CsPdAu3C6N6 (space group No. 149) by vdW-DF3-opt2 (remark: doubtful: the average over energy may be far from the value at the Fermi level itself, and can even change the other way) => density of states within about 0.4 eV of the Fermi level 0.330 states/eV per atom
manganese nickel arsenide MnNi2As (space group No. 123) by MS-B86bl => density of states within about 0.4 eV of the Fermi level 0.536 states/eV per atom, spin polarisation near the Fermi level -11.25 %, largest spin moment on one atom 3.333 μB
bismuth sulfide BiS (space group No. 164) by rev-vdW-DF2 (remark: doubtful) => density of states within about 0.4 eV of the Fermi level 0.162 states/eV per atom
cesium uranium gold telluride CsUAuTe3 (space group No. 63) by TM => density of states within about 0.4 eV of the Fermi level 0.495 states/eV per atom, spin polarisation near the Fermi level 97.00 %, largest spin moment on one atom 2.173 μB
intermetallic Ir6LiAl5 (space group No. 65), +1.5% [001] uniaxial strain by DFT-LDA => density of states within about 0.4 eV of the Fermi level 0.208 states/eV per atom
strontium manganese bismuth oxide Sr3MnBi2O9 (space group No. 164) by HLE17 => density of states within about 0.4 eV of the Fermi level 0.093 states/eV per atom, spin polarisation near the Fermi level 4.30 %, largest spin moment on one atom 3.340 μB
zinc silver sulfide Zn2AgS4 (space group No. 227) by SCAN => density of states within about 0.4 eV of the Fermi level 0.840 states/eV per atom
KPdAu3C6N6 (space group No. 149) by r2SCAN+rVV10 (remark: doubtful: a missing or small moment may come from starting with too little spin, or none) => density of states within about 0.4 eV of the Fermi level 0.329 states/eV per atom
La8P4Se2S (space group C2/m) by r2SCAN meta-GGA => density of states within about 0.4 eV of the Fermi level 0.547 states/eV per atom
hafnium aluminum nitride Hf10Al6N (space group No. 162), lattice fixed to that of Hf10Ga6N by r2SCAN meta-GGA => density of states within about 0.4 eV of the Fermi level 0.648 states/eV per atom
tin lead silicide Sn5Pb4Si3 (space group No. 156), P = 2 GPa by HSE06 hybrid DFT => density of states within about 0.4 eV of the Fermi level 0.123 states/eV per atom
HfZr5S6 (space group P-62m) by GGA-PBEsol => density of states within about 0.4 eV of the Fermi level 0.402 states/eV per atom, shear modulus (Hill average) 54.38 GPa, Young's modulus (Hill average) 143.1 GPa, elastic constant C11 176.2 GPa, elastic constant C12 109.5 GPa, elastic constant C13 91.82 GPa